| crystal | symmetry | system | theory | result |
|---|---|---|---|---|
| tetragonal Be<sub>2</sub>CuAlTe<sub>4</sub> | #121 | at 1.5 GPa | r2SCAN meta-GGA | lowest zone-center optical phonon frequency (negative if imaginary) 78.85 cm-1; mean high-frequency relative permittivity 7.677; long-wavelength index of refraction (isotropic average) 2.771 |
| tetragonal Ca<sub>4</sub>AsSbO | #107 | - | GGA-PBEsol | lowest zone-center optical phonon frequency (negative if imaginary) 87.61 cm-1 |
| CaAs2S3O | Cm | - | GGA-PBEsol | lowest zone-center optical phonon frequency (negative if imaginary) -77.82 cm-1 |
| Sr4CdHgAs4 | Cm | -0.5% biaxial strain in the (001) plane | GGA-PBEsol | lowest zone-center optical phonon frequency (negative if imaginary) 51.19 cm-1 |
| hexagonal perovskite BaNiO3 | - | (10-10) plane strained biaxially by +0.75% | r2SCAN meta-GGA | lowest zone-center optical phonon frequency (negative if imaginary) 17.30 cm-1; mean high-frequency relative permittivity 5.553; long-wavelength index of refraction (isotropic average) 2.356 |
| rhombohedral NaLi<sub>2</sub>MoF<sub>6</sub> | #148 | -1.5% uniaxial strain along [0001] | GGA-PBEsol | lowest zone-center optical phonon frequency (negative if imaginary) 111.6 cm-1 |
| tetragonal LaAgTe | #129 | +0.75% uniaxial strain along [100] | GGA-PBEsol | lowest zone-center optical phonon frequency (negative if imaginary) 33.41 cm-1 |
| trigonal Ge<sub>2</sub>As<sub>2</sub>S<sub>5</sub> | #164 | - | rVV10 | lowest zone-center optical phonon frequency (negative if imaginary) -95.73 cm-1 |
| hexagonal Mo<sub>3</sub>Rh<sub>2</sub>Co | #187 | at 4 GPa | PET-OMat-S (machine-learned potential) | lowest zone-center optical phonon frequency (negative if imaginary) 70.65 cm-1 |
| tetragonal SrNi<sub>2</sub>B<sub>2</sub>N | #139 | - | GGA-PBEsol | lowest zone-center optical phonon frequency (negative if imaginary) 164.6 cm-1; phonon-limited basal-plane resistivity at 300 K 31.26 μΩ cm; phonon resistivity ρ<sub>ph</sub> parallel to c at T = 300 K 47.36 μΩ cm; e-ph coupling constant 0.854; mean free path l<sub>e</sub> of conduction electrons at 300 K 3.712 nm |
| hexagonal CaYB<sub>4</sub> | #191 | - | HSE06 hybrid DFT | lowest zone-center optical phonon frequency (negative if imaginary) 184.9 cm-1 |
| trigonal Rh<sub>2</sub>Ga<sub>2</sub>Ge | #164 | - | r2SCAN meta-GGA | lowest zone-center optical phonon frequency (negative if imaginary) 121.3 cm-1 |
| Mo2In3Sb | Fmm2 | - | GGA-PBEsol | lowest zone-center optical phonon frequency (negative if imaginary) 91.89 cm-1 |
| PdPtH6 | R-3 | -1.6% biaxial strain in the (10-10) plane | HSE06 hybrid DFT | lowest zone-center optical phonon frequency (negative if imaginary) 143.3 cm-1 |
| rhombohedral Cd<sub>2</sub>Zn<sub>5</sub>S<sub>7</sub> | #160 | - | GGA-PBEsol | lowest zone-center optical phonon frequency (negative if imaginary) 29.22 cm-1; mean high-frequency relative permittivity 6.185; mean κ<sub>lat</sub> (T = 300 K) 9.345 W m-1 K-1; κ<sub>L</sub> (⊥ c, 300 K) 10.60 W m-1 K-1; lattice thermal conductivity in the c direction at 300 K 6.831 W m-1 K-1; directionally averaged lattice thermal conductivity at 300 K without isotope scattering 9.919 W m-1 K-1 |
| BaLaS2F | P4/nmm | -1% biaxial strain in the (100) plane | revPBE0 | lowest zone-center optical phonon frequency (negative if imaginary) 12.61 cm-1 |
| orthorhombic MgHfZnGa | #47 | +1.5% biaxial strain in the (010) plane | r2SCAN meta-GGA | lowest zone-center optical phonon frequency (negative if imaginary) 116.0 cm-1 |
| tetragonal InLa<sub>2</sub>Zn<sub>3</sub>Al<sub>4</sub> | #115 | - | HSE06 hybrid DFT | lowest zone-center optical phonon frequency (negative if imaginary) 71.81 cm-1 |
| orthorhombic Si<sub>2</sub>CGe | #42 | -0.8% uniaxial strain along [001] | r2SCAN meta-GGA | lowest zone-center optical phonon frequency (negative if imaginary) 161.2 cm-1 |
| cubic TiNiCuAl | #216 | - | HSE12s | lowest zone-center optical phonon frequency (negative if imaginary) 133.4 cm-1 |
| tetragonal Ba<sub>2</sub>Cd<sub>2</sub>P<sub>2</sub>O | #139 | - | GGA-PBEsol | lowest zone-center optical phonon frequency (negative if imaginary) 16.10 cm-1 |
| orthorhombic InGa<sub>4</sub>As<sub>2</sub>Sb<sub>3</sub> | #44 | +1% biaxial strain in the (001) plane | r2SCAN meta-GGA | lowest zone-center optical phonon frequency (negative if imaginary) 44.75 cm-1 |
| tetragonal YZnGa<sub>3</sub> | #107 | - | PET-OMAD-S (machine-learned potential) | lowest zone-center optical phonon frequency (negative if imaginary) 32.71 cm-1 |
| hexagonal Lu<sub>2</sub>S | #186 | - | GGA-PBEsol | lowest zone-center optical phonon frequency (negative if imaginary) 42.52 cm-1; phonon-limited basal-plane resistivity at 300 K 120.4 μΩ cm; phonon resistivity ρ<sub>ph</sub> parallel to c at T = 300 K 90.43 μΩ cm; e-ph coupling constant 0.533; mean free path l<sub>e</sub> of conduction electrons at 300 K 3.332 nm |
| orthorhombic PdCuS<sub>2</sub> | #53 | - | PET-OMAD-S (machine-learned potential) | lowest zone-center optical phonon frequency (negative if imaginary) 38.80 cm-1 |
| AuMg2AlTe4 | I-42m | at 1.5 GPa | r2SCAN meta-GGA | lowest zone-center optical phonon frequency (negative if imaginary) 24.35 cm-1; mean high-frequency relative permittivity 6.992; long-wavelength index of refraction (isotropic average) 2.644 |
| trigonal CaSn<sub>2</sub> | #164 | - | HSE06 hybrid DFT | lowest zone-center optical phonon frequency (negative if imaginary) 125.8 cm-1 |
| double perovskite Ba<sub>2</sub>ScTaO<sub>6</sub> | #225 | - | GGA-PBEsol | lowest zone-center optical phonon frequency (negative if imaginary) 84.72 cm-1; mean high-frequency relative permittivity 5.010; long-wavelength index of refraction (isotropic average) 2.238; n<sub>e</sub> − n<sub>o</sub> 0.000 |
| orthorhombic CuInSSe | #24 | - | vdW-DF3-opt2 | lowest zone-center optical phonon frequency (negative if imaginary) 56.32 cm-1 |
| tetragonal LuNbO<sub>4</sub> | #125 | - | GGA-PBEsol | lowest zone-center optical phonon frequency (negative if imaginary) 83.65 cm-1; mean high-frequency relative permittivity 5.198; long-wavelength index of refraction (isotropic average) 2.280; n<sub>e</sub> − n<sub>o</sub> 0.060 |
| tetragonal AuCd<sub>2</sub>AlS<sub>4</sub> | #121 | - | r2SCAN meta-GGA | lowest zone-center optical phonon frequency (negative if imaginary) -38.21 cm-1 |
| Co3Ni | Pm-3m | at 3 GPa | GGA-PBEsol | lowest zone-center optical phonon frequency (negative if imaginary) 189.2 cm-1 |